Computed values

r2SCAN gives Zn at the Σ7 (0001) twist grain boundary in hcp Ru (one solute atom per 1.33 nm²) (remark: this method missed its lab check) a segregation energy at the preferred site with respect to the substitutional position in bulk Ru (negative = exothermic) of -0.67 eV.